{"formula": "gallium zinc oxide (amorphous, 5 Ga per 1 Zn)", "case": "O atom (bonded to 2 Ga and 1 Zn; 2.55 Å from the defect) at interstitial H (charge +1; as a hydroxyl; nearest metals Ga at 2.5 Å, Ga at 2.5 Å, Ga at 2.8 Å, Zn at 3.1 Å and Zn at 3.3 Å)", "xc": "r2SCAN meta-GGA", "remark": "not checked against measurements; a learned potential made the glass; without the cell's charged background, about 0.2 eV higher per unit of positive charge; with the core hole its sign may differ", "initial-state O 1s binding-energy shift (relative to its element's mean in the defect-free film) [eV]": -0.19, "initial-state O 1s binding-energy shift (relative to the same atom without the defect) [eV]": 0.10}